Calculated properties

PBEsol on HSE06 geometries gives the Y_Al–Hf_Al complex in wurtzite aluminum nitride (charge 0, spin 1/2, about C1 symmetry, nucleus: Al with 4 N at 1.87 to 1.89 Å, 3.18 Å from the atom with the most spin) (remark: the isotropic part lacks core polarization) a ²⁷Al Fermi contact coupling A_iso of 27.8 MHz and a ²⁷Al anisotropic hyperfine constant b (A∥ = a + 2b) of 0.84 MHz.

PBEsol on HSE06 geometries gives the O_i–Ga_Al complex in corundum (aluminum oxide) (charge -1, spin 1/2, about C1 symmetry, nucleus: Al with 7 O at 1.86 to 2.15 Å, 1.98 Å from the atom with the most spin, mean of 2 alike) (remark: this charge is never the stable one; the isotropic part lacks core polarization) a ²⁷Al Fermi contact coupling A_iso of -22.0 MHz and a ²⁷Al anisotropic hyperfine constant b (A∥ = a + 2b) of 0.78 MHz.